Calculations on a surface Hf atom (bonded to 4 O and 2 F, and to N of the adsorbate; 1.0 Å below the adsorbate-free surface's top heavy atom) beside intact adsorbed aniline on fluorinated (001)-oriented m-HfO₂ slab with 7.6 bridge-bonded F atoms per nm² (0.95 nm⁻² coverage) with r2SCAN on r2SCAN+rVV10 geometries (remark: one of several forms of this termination; the surface is metastable, as it has a lower form) yield an initial-state Bader charge of Hf (no core hole) of 2.64 e and a Bader charge of Hf with the core hole (hole charge included) of 2.79 e. Calculations on Hf diffusion via vacancies in TiSi (space group Pnma) (on the Ti site, paired with a V_Ti, axes b < c < a) with DFT (r2SCAN) yield a Bader charge on Hf at the saddle point of 1.38 e, a μ(Hf) at the transition state of 0 Bohr magnetons, a saddle-point relaxation volume of 11.3 Å3, a closest Hf-Si contact in the saddle-point configuration of 2.61 Å and a closest Hf-Ti contact in the saddle-point configuration of 3.21 Å. With r2SCAN on r2SCAN+rVV10 geometries, we obtain for a Hf atom (bonded to 4 N, and to F of the surface) of intact adsorbed Hf(NEtMe)4 on (101)-oriented α-cristobalite SiO₂ with 4.9 × 10¹⁴ surface F atoms/cm² (0.61 nm⁻² coverage) an initial-state Bader charge of Hf (no core hole) of 2.36 e, a Bader charge of Hf with the core hole (hole charge included) of 2.35 e and a Bader electrons gained by the adsorbate upon core-hole creation (overestimates the charge transfer) of 0.10. With DFT (r2SCAN), we obtain for a single interstitial Hf atom in a-Ta₅₀Si₂₀N₃₀ (inserted into the largest voids, then relaxed, average over sites) (remark: a learned potential made the glass) a QB(Hf), relaxed site of 1.64 e, a QTAIM atomic volume of Hf at the equilibrium position of 12.7 Å3, a local magnetic moment of Hf in the relaxed position of 0 Bohr magnetons and a shortest interatomic distance from Hf after relaxation of 2.11 Å. Calculations on a Hf atom (bonded to 6 O at 1.99 to 2.63 Å; bonded to the added O; 2.5 Å into the monoclinic HfO2(010) from the electrode's outer plane) at interstitial O (1.5 Å outside the electrode's outer plane) in a stack of monoclinic HfO₂(010) with molybdenum(110) top and bottom electrodes with DFT (r2SCAN) (remark: one small model of the interface) yield a ground-state atoms-in-molecules (AIM) charge on Hf of 2.48 e and an electron gain on the core-hole atom in bands within about 1 eV of the Fermi level of 0.43. With DFT (r2SCAN), we obtain for a Hf atom (bonded to 6 O at 2.01 to 2.74 Å and 1 W at 3.22 Å; 2.0 Å from the defect's centre; 2.6 Å into the monoclinic HfO2(010) from the electrode's outer plane) at an O vacancy (1.9 Å into the monoclinic HfO2(010) from the electrode's outer plane) in a stack of monoclinic HfO2(010) between W(110) electrodes with 5.6 more O per nm² (remark: one small model of the interface) a ground-state atoms-in-molecules (AIM) charge on Hf of 2.48 e and an electron gain on the core-hole atom in bands within about 1 eV of the Fermi level of 0.54. Calculations on a Hf atom (bonded to 4 Cl, and to 2 Pt of the surface) of intact adsorbed HfCl4 on bare Pt(111) (coverage 0.94 per nm²) with r2SCAN on r2SCAN+rVV10 geometries yield an initial-state Bader charge of Hf (no core hole) of 2.23 e, a Bader charge of Hf with the core hole (hole charge included) of 2.07 e and a Bader electrons gained by the adsorbate upon core-hole creation (overestimates the charge transfer) of 0.93. Calculations on Ge-site Si neighboring Ge-site Hf in quartz-type GeO₂ (charge 0, atom: Hf with 4 O at 1.94 Å, part of the defect) with DFT (r2SCAN) yield a ground-state partial charge on hafnium from Bader analysis of 2.59 e. Calculations on a single interstitial Hf atom in a-Ru₇₀Ta₃₀ (inserted into the largest voids, then relaxed, average over sites) with DFT (r2SCAN) (remark: a learned potential made the glass) yield a QB(Hf), relaxed site of 1.50 e, a QTAIM atomic volume of Hf at the equilibrium position of 12.7 Å3, a local magnetic moment of Hf in the relaxed position of 0 Bohr magnetons and a shortest interatomic distance from Hf after relaxation of 2.57 Å. With r2SCAN on r2SCAN+rVV10 geometries, we obtain for a Hf atom (bonded to 4 N, and to 2 Ge of the surface) of intact adsorbed Hf(NMe2)4 on pristine Si₀.₅Ge₀.₅(100) with buckled dimers in a p(2×2) arrangement (0.82 nm⁻² coverage) (remark: one random arrangement of the alloy; a bond of the surface opens) an initial-state Bader charge of Hf (no core hole) of 2.25 e. With DFT (r2SCAN), we obtain for Hf on Si's site next to Hf on Si's site in beta-Si3N4 (space group P63/m) (charge 0, atom: Hf with 5 N at 1.98 to 2.65 Å, part of the defect) a ground-state partial charge on hafnium from Bader analysis of 2.29 e. With DFT (r2SCAN), we obtain for a single interstitial Hf atom in a-Ru₇₂B₂₈ (inserted into the largest voids, then relaxed, average over sites) (remark: a learned potential made the glass) a net Bader charge on Hf at the saddle point of the lowest-barrier jump of 1.69 e, an atomic volume of Hf from Bader analysis, saddle point of the easiest hop of 11.9 Å3, a magnetic moment of Hf at the saddle point of the jump with the lowest migration barrier of 0 Bohr magnetons and a minimum Hf–neighbour separation at the saddle point of the most facile hop of 2.49 Å.